DFT results

O4TiW [I-4m2], (100) surface plane, thickness t = 5.9 Å; PBEsol+U; electron work function: 4.34 eV
orthorhombic NiGe [Pnma], (100) surface, 10.8 Å film; DFT (LDA); electron work function: 4.90 eV
CdLa, (110)-oriented film, film thickness ~11 Å; DFT-PBEsol; electron work function: 2.97 eV
BC2Sc2, (110)-oriented film, t ≈ 9 Å, outermost Sc atoms replaced with Li; DFT-PBE; electron work function: 4.74 eV
tin disulfide (SnS2) [Pa-3], (110) surface plane, thickness t = 9.0 Å; PW91; electron work function: 5.46 eV [experimental value: SnS2 (phase not stated): work function 4.81 eV (single crystal, 300 K, slight surface contamination, photoemission)]
Si2CGe [P3m1], (11-20) surface, 5.1 Å film; DFT (LDA); electron work function: 5.17 eV
hexagonal tungsten disilicide [P6_222], (0001) surface plane, thickness t = 8.8 Å; DFT-PBEsol; electron work function: 4.36 eV [experimental value: WSi2 (I4/mmm): work function 4.62 eV]
silver(II,III) oxide (Ag3O4) [P2_1/c], (010) surface plane, thickness t = 9.2 Å; DFT-PBEsol; electron work function: 6.14 eV
Sc2Pt3Si2, (010) film, about 13 Å thick, with Hf for the outermost Sc; DFT-PBEsol; electron work function: 4.23 eV
CuSe [Pmmn], sheet, 3 layers; PBE+D3(BJ); electron work function: 4.90 eV
CN2Ti3 [I4/mmm], (001) surface plane, thickness t = 6.4 Å; r²SCAN+rVV10; electron work function: 2.95 eV
MnNiSe2 [R3m], sheet, 2 layers; DFT (LDA) (remark: doubtful); electron work function: 4.55 eV
ReSTe [F-43m], (001) surface plane, thickness t = 10.0 Å; DFT (LDA); electron work function: 4.74 eV
As2CoLi2Mn [P-4m2], (001) surface plane, thickness t = 12.5 Å; DFT-PBE (remark: doubtful); electron work function: 2.86 eV
face-centered tetragonal indium, (001) surface plane, thickness t = 11.3 Å; DFT-PBEsol; electron work function: 4.09 eV [experimental value: In (tetragonal, In type, I4/mmm): work function 4.08 eV]
CoCuMoNi [I-4m2], (100) surface plane, thickness t = 3.6 Å; AM05; electron work function: 4.10 eV